Crystal  Space group  System  Theory  Calculated bandgap energy [eV]  lab value
rhombohedral Cd₂Zn₃SSe₄  R3m  -1.5% biaxial strain in the (11-20) plane  HISS  2.31  -
rhombohedral Tl₃BiSe₃  R3m  -  TASK  1.55  -
hexagonal AuZnIn₂  P6₃/mmc  -  optB88-vdW  0.00  -
tetragonal YAgTe₂  P4̄2₁m  -  GW (G₀W₀@r2SCAN)  1.60  -
brownmillerite Sr₂In₂O₅  Ima2  +2% uniaxial strain along [001]  AM05  1.10  -
rhombohedral RbPt₂Se₃  R3̄m  -  r2SCANh  1.69  -
half-Heusler MgCuSb  F4̄3m  -  r²SCAN  0.00  -
ZnS  P3m1  -1% biaxial strain in the (10-10) plane  HSE06  3.33  unstrained ZnS (sphalerite, F-43m): band gap 3.6 eV